Computed values

r2SCAN meta-GGA predicts that WNb5C3N3 (space group P3m1) has a formation energy of -0.78 eV/atom.
DFT-LDA gives LuLiS2 (space group R-3m) (-4.5% biaxial strain in (0001), no Poisson relaxation) a hole mass (harmonic mean over directions) of 0.478 m_e, an energy relative to the unstrained cell of 46.23 meV/atom and a mean in-plane stress, positive in tension of -9.490 GPa.
DFT-LDA predicts that PdBa2S (space group P4/mmm) (remark: doubtful: it includes the strain energy of another functional's geometry) has an energy relative to the R-3m order of -21.69 meV/atom.
r2SCAN+D3(BJ) predicts that C7H6FN3O4S2 (space group P1) (biaxially strained by +1.2% in the (001) plane) has a volume of 11.1 Å³/atom.
DFT (PBEsol) predicts that VGeO4 (space group Pmmm) has a magnetic moment of 0.16 μB/atom.
HSE06 hybrid DFT predicts that Ag2Au5V (space group I4/mmm) has a magnetic moment of 0.32 μB/atom.
r2SCAN meta-GGA gives InGa4Al2Sb7 (space group R3m) a density of 5.146 g/cm³, a mean distance to the nearest neighbour of 2.672 Å, a lattice constant a of 4.393 Å, a lattice constant c of 75.32 Å and a mean distance from the Sb site to its 4 nearest neighbours of 2.691 Å.
BEEF-vdW predicts that PtCr (space group Pmma) (biaxially strained by -3% in the (001) plane) has a magnetic moment of 0.00 μB/atom.
DFT-LDA gives FeTa2TeS5 (space group Cm) (remark: doubtful: it includes the strain energy of another functional's geometry) a formation energy of -0.94 eV/atom.
DFT (PBEsol) predicts that BiSbOSe2 (space group Cmc21) has a hole mass (harmonic mean over directions) of 0.457 m_e.
r2SCAN meta-GGA gives carbon dioxide (space group Cc) a formation energy of -0.90 eV/atom.
DFT-LDA predicts that GaCdTiMg (space group Pmmm) (biaxially strained by -0.5% in the (010) plane) has a density of states within about 0.2 eV of the Fermi level of 0.463 states/eV per atom, a mean Fermi velocity of 4.317 10⁵ m/s, an energy relative to the unstrained cell of 0.469 meV/atom and a mean in-plane stress, positive in tension of -0.886 GPa.